DFT results

crystal	space group	theory	V/N [Å³/atom]
MnS2	Pa-3	SevenNet-l3i5 (machine-learned potential)	14.0